Simulation summary

r2SCAN+rVV10 gives NRuTa (P4/nmm) a formation energy from the elements of -0.7 eV per atom. GGA-PBEsol gives CNNb2 (Pmmn) (ε_[001] = -2%, uniaxial) an a of 3.158 Å, a lattice parameter b of 4.402 Å, a c-axis lattice parameter of 6.149 Å, a density ρ of 8.229 g/cc, an average nearest-neighbor distance of 2.179 Å and a minimum first-shell distance around Nb of 2.170 Å. Experiment gives unstrained SiC (α, wurtzite, P63mc) an electron mass of 0.6 m_e. rSCAN gives wurtzite carborundum (-1.5% strain along the [0001] axis, no transverse cell relaxation) an electron effective mass of 0.35 m_e. r2SCAN+D3(BJ) predicts that Mo2ReS8Ta (Pmm2) ((010) in-plane biaxial strain of -1.5%, no out-of-plane cell relaxation) has an average nearest-neighbor distance of 2.390 Å, a minimum first-shell distance around S of 2.383 Å and a largest S–ligand distance in the first coordination shell of 2.435 Å. GGA-PBE gives LiO4V2 (P2/m) a formation energy from the elements of -2.3 eV per atom. PET-OMAD-S+D3(BJ) (machine-learned potential) gives Ga2In2SSe3 (R3m) (-0.8% isotropic strain within the (0001) plane) a ΔE vs. the undeformed cell of 0.967 meV per atom and an average in-plane stress (tensile positive) of -0.815 GPa. r²SCAN gives GdScTe2 (R-3m) (+1.6% uniaxial strain along [1-100]) a mean Fermi velocity ⟨v_F⟩ of 4.592 10⁵ m/s and a largest atomic spin magnetic moment of 6.838 Bohr magnetons. rigid-ion Morse (force field) gives GeO8Si2Sn (Immm) a lowest ω_opt(Γ) (< 0 if imaginary) of -121.0 cm⁻¹. HSE06@PBE gives Ge4STe3 (Pm) (remark: doubtful: the step to a band edge, which was taken from another method's bands, may not hold here) a computed VBM–CBM gap of 0.4 eV. GGA-PBEsol predicts that As2I2Na3P (Fmm2) has a density ρ of 3.281 g/cc, an average nearest-neighbor distance of 2.727 Å, an a of 8.426 Å, a lattice parameter b of 12.83 Å, a c-axis lattice parameter of 9.433 Å and a ⟨d_NN⟩ (I site, 5-fold coordination) of 3.158 Å. PET-OMat-S (machine-learned potential) predicts that Pd3Ga2Sb2 (C2/m) (remark: without LO-TO splitting) has an ω_max(Γ) of 205 cm⁻¹. MACE-MPA-0 (machine-learned potential) gives TiVO4 (I-4m2) (-3.6% uniaxial strain along [001]) an atomic volume of 11 Å³ per atom.